Calculated properties

Formula	Functional	Remark	Result
largely disordered Pt3Lu on amorphous Al2O3 with 2 O/nm² between them	r²SCAN	a learned potential made the glass; this method failed its lab check	effective work function 4.775 eV
TaY/a-HfO$_2$	r²SCAN	a learned potential made the glass; this method failed a lab check: effective work function on HfO₂	effective work function 3.308 eV
crystalline Mo$_3$Ni/a-ZrO$_2$	r²SCAN	a learned potential made the glass; this method failed its lab check	effective work function 4.127 eV
Hf$_3$Pd/a-HfO$_2$	r²SCAN	a learned potential made the glass; this method failed a lab check: effective work function on HfO₂	effective work function 3.513 eV
crystalline Mo$_3$HfN$_4$/a-HfO$_2$, with 4.5 O/nm² at the interface	r²SCAN	a learned potential made the glass; this method failed its lab check	effective work function 4.824 eV
Cd$_3$Ca/a-Al$_2$O$_3$	r²SCAN	a learned potential made the glass; this method failed a lab check: effective work function on HfO₂	effective work function 3.527 eV
crystalline Nb$_3$ZrN$_4$/a-ZrO$_2$, with 2 O/nm² at the interface	r²SCAN	a learned potential made the glass; this method failed its lab check	effective work function 4.086 eV
crystalline Au/a-Al$_2$O$_3$, with 4.5 O/nm² at the interface	r²SCAN	a learned potential made the glass; this method failed its lab check	effective work function 6.757 eV
Be3Zr on amorphous SiO2	r²SCAN	a learned potential made the glass	effective work function 3.834 eV; separated-electrode WF 3.570 eV
crystalline Zr$_3$TiC$_4$/a-ZrO$_2$, with 7 O/nm² at the interface	r²SCAN	a learned potential made the glass; this method failed its lab check	effective work function 3.646 eV
crystalline MoV on amorphous HfSiO4 with 2 O/nm² between them	r²SCAN	a learned potential made the glass; this method failed its lab check	effective work function 4.217 eV
crystalline AgNb/a-Al$_2$O$_3$, with 4.5 O/nm² at the interface	r²SCAN	a learned potential made the glass; this method failed its lab check	effective work function 4.062 eV